First-principles data

crystal  system  method  remark  result
V_O with added F near the a-La₂O₃/a-SiO₂ interface  6.1 Å into the a-La₂O₃ from interface 1  r²SCAN  one site in one model; a nearby site is lower; a lower state of another sort isn't counted; a lower structure may be missing; includes a wider rearrangement of the stack; not checked against measurements  binding energy (positive if bound) relative to a free F atom (charge +2 before and after) 4.93 eV; binding energy (positive if bound) relative to a free F atom (Fermi level at mid-gap of amorphous La2O3) 6.47 eV
F-decorated V_O near the interface between the (100) face of orthorhombic HfO₂ and amorphous SiO₂  in o-HfO₂, 0.3 Å away from interface 1  HSE  one site in one model; not checked against measurements  binding energy (positive if bound) relative to a free F atom (Fermi level at the VBM of orthorhombic HfO2) 2.27 eV; binding energy (positive if bound) relative to a free F atom (Fermi level at mid-gap of orthorhombic HfO2) 5.28 eV; binding energy (positive if bound) relative to a free F atom (Fermi level at the CBM of orthorhombic HfO2) 1.89 eV
V_O with added F near the a-Al₂O₃/a-SiO₂ interface  1.2 Å into the a-Al₂O₃ from interface 2  r²SCAN  one site in one model; not checked against measurements  binding energy (positive if bound) relative to a free F atom (charge +1 before and after) 6.88 eV; binding energy (positive if bound) relative to a free F atom (Fermi level at the CBM of amorphous Al2O3) 3.98 eV
interfacial N dangling bond backed by three Ga, with F added, in HfO₂/GaN(0001)  distance from interface 2 1.2 Å, within GaN, (000-1) N-face in contact with HfO₂  r²SCAN  one site in one model; the site was built around H, so may be tight; a lower structure may be missing; the passivant doesn't stay bonded at the defect; the defect moves or rebonds away from this site; not checked against measurements  binding energy (positive if bound) relative to a free F atom (charge -1 before and after) 2.95 eV; binding energy (positive if bound) relative to a free F atom (Fermi level at the VBM of GaN) 2.75 eV
an O vacancy with added F near the interface of SiO2 on the polar faces of GaN  1.4 Å into the amorphous SiO2 from interface 2, the N face, (000-1), of GaN against SiO2  HISS  one site in one model; its depth differs with its charge; not checked against measurements  binding energy (positive if bound) relative to a free F atom (Fermi level at the CBM of GaN) 4.53 eV
N dangling-bond site backed by two Si with F added, close to the Si₃N₄/polar-GaN interfaces  Si₃N₄/GaN interface #1 (Ga-polar, (0001)), 5.4 Å on the amorphous Si₃N₄ side  r²SCAN  one site in one model; the site was built around H, so may be tight; a lower structure may be missing; the passivant doesn't stay bonded at the defect; the defect moves or rebonds away from this site; not checked against measurements  binding energy (positive if bound) relative to a free F atom (charge -1 before and after) 3.46 eV; binding energy (positive if bound) relative to a free F atom (Fermi level at the VBM of GaN) 1.30 eV; binding energy (positive if bound) relative to a free F atom (Fermi level at mid-gap of GaN) 3.29 eV; binding energy (positive if bound) relative to a free F atom (Fermi level at the CBM of GaN) 3.65 eV
O vacancy with added F near the interface of Al₂O₃ on In₀.₅Ga₀.₅As(001) terminated by As  a-Al₂O₃ region, 5.2 Å from interface 1 (top face of As-terminated In₀.₅Ga₀.₅As(001) facing Al₂O₃)  HSE  one site in one model; a lower structure may be missing; not checked against measurements  binding energy (positive if bound) relative to a free F atom (Fermi level at the VBM of In0.5Ga0.5As) 5.74 eV; binding energy (positive if bound) relative to a free F atom (Fermi level at mid-gap of In0.5Ga0.5As) 6.00 eV; binding energy (positive if bound) relative to a free F atom (Fermi level at the CBM of In0.5Ga0.5As) 6.26 eV
near-interface V_O–F complex for Hf₀.₅Zr₀.₅O₂/SiO₂ on Si(001)  0.1 Angstrom into the amorphous Hf₀.₅Zr₀.₅O₂ layer from interface 2, the first SiO₂–Hf₀.₅Zr₀.₅O₂ interface  r²SCAN  one site in one model; the defect moves or rebonds away from this site; includes a wider rearrangement of the stack; a lower state of another sort isn't counted; a lower structure may be missing; not checked against measurements  binding energy (positive if bound) relative to a free F atom (Fermi level at the VBM of Si) 5.53 eV; binding energy (positive if bound) relative to a free F atom (Fermi level at mid-gap of Si) 5.91 eV
P-site vacancy with F added, near the interface of Al₂O₃ on InP(001) terminated by In  InP side, 2.0 Å from interface 1, i.e. the upper (001) face of InP with cation termination meeting Al₂O₃  HISS  one site in one model; includes a wider rearrangement of the stack; its depth differs with its charge; not checked against measurements  binding energy (positive if bound) relative to a free F atom (charge +1 before and after) 4.27 eV; binding energy (positive if bound) relative to a free F atom (charge 0 before and after) 5.37 eV; binding energy (positive if bound) relative to a free F atom (Fermi level at mid-gap of InP) 4.81 eV; binding energy (positive if bound) relative to a free F atom (Fermi level at the CBM of InP) 5.21 eV
an O vacancy with added F near the interface of amorphous Hf0.5Zr0.5O2 on amorphous SiO2  0.3 Å into the amorphous Hf0.5Zr0.5O2 from interface 1  r²SCAN  one site in one model; a lower structure may be missing; not checked against measurements  binding energy (positive if bound) relative to a free F atom (Fermi level at the VBM of amorphous Hf0.5Zr0.5O2) 3.88 eV; binding energy (positive if bound) relative to a free F atom (Fermi level at mid-gap of amorphous Hf0.5Zr0.5O2) 5.99 eV
interfacial N dangling bond backed by three Ga, with F added, in Al₂SiO₅/GaN(0001)  distance from interface 2 1.2 Å, within GaN, (000-1) N-face in contact with Al₂SiO₅  HSE  one site in one model; the site was built around H, so may be tight; a lower structure may be missing; not checked against measurements  binding energy (positive if bound) relative to a free F atom (charge 0 before and after) 2.53 eV
V_O with added F near the a-ZrO₂/a-Al₂O₃ interface  5.2 Å into the a-Al₂O₃ from interface 1  r²SCAN  one site in one model; a nearby site is lower; a lower state of another sort isn't counted; a lower structure may be missing; not checked against measurements  binding energy (positive if bound) relative to a free F atom (charge +2 before and after) 5.39 eV; binding energy (positive if bound) relative to a free F atom (Fermi level at the VBM of amorphous ZrO2) 5.56 eV